First-principles data

When NaLi2VS4 (I-42m, #121) is calculated with HSE06, the theoretical band gap is 2.4 eV.